AlNSCl3 (P2_1/c) | HSE06 hybrid DFT | calculated bandgap: 3.57 eV
PaTiO4 (P2/c) | HSE06 hybrid DFT | calculated bandgap: 1.48 eV
In(SO4)(OH) (C2/c) | r2SCAN meta-GGA | calculated bandgap: 4.19 eV
Sn3SbTe2 (Immm) | r2SCAN+rVV10 | calculated bandgap: 0.00 eV